DFT results

amorphous HfO2 with 6.7 OH per nm², reaction [C6H6O3P]* + HfCl4 → Cl* + [C6H6O3P]HfCl3* at a full inhibitor layer of phenylphosphonic acid (bound by PhPO3H2 + OH* → PC6H5O3* + H* + H2O; 3.3 per nm²), 1.19 nm² cell by rev-vdW-DF2//r2SCAN+rVV10 (remark: not checked against measurements; in the adsorbed product the ligand only bridges to the surface; one patch of a glass that a learned potential made) => ΔEr for forming the adsorbed products from the non-interacting reactants -1.10 eV